trigonal CGe5Si2 in P3m1 was studied in HISS, where its N(E) within ~0.2 eV of EF equals 0.030 states/eV per atom. Within TM, rhombohedral AuBaCaGa in R3m is found to have a N(E) within ~0.2 eV of EF of 0.682 states/eV per atom. Within r2SCAN meta-GGA, trigonal C3Si2Ta in P3m1 (with the lattice vectors of TiSi2C3) is found to have a N(E) within ~0.2 eV of EF of 0.333 states/eV per atom. Within rev-vdW-DF2, α-PtTi ((001)-plane biaxial strain: -1%) is found to have a N(E) within ~0.2 eV of EF of 0.951 states/eV per atom and an average band velocity magnitude at EF of 3.516 10⁵ m/s. Co2CuAl in I4/mmm was studied in r2SCAN meta-GGA, where its N(E) within ~0.2 eV of EF equals 0.449 states/eV per atom, its average band velocity magnitude at EF equals 4.882 10⁵ m/s, its near-EF spin polarization equals -22.97 % and its maximum site-projected spin moment equals 1.545 Bohr magnetons. Within SOGGA, Hf3TiCN3 in Pm-3m is found to have a N(E) within ~0.2 eV of EF of 0.346 states/eV per atom. Within DFT-LDA, SrPdSb in P-6m2 (+1% uniaxial strain along [1-100]) is found to have a N(E) within ~0.2 eV of EF of 0.503 states/eV per atom, an average band velocity magnitude at EF of 5.846 10⁵ m/s, an energy relative to the unstrained structure of 0.820 meV atom⁻¹ and a uniaxial stress (+ tensile, − compressive) of 0.994 GPa. Within HISS, TaNb5 in Cmmm is found to have a N(E) within ~0.2 eV of EF of 1.123 states/eV per atom, a G_VRH of 36.53 GPa, a Hill-averaged Young's modulus of 103.1 GPa, a ν_VRH of 0.411, a longitudinal wave velocity of the polycrystalline aggregate of 4.917 km/s and a vt (polycrystal) of 1.915 km/s.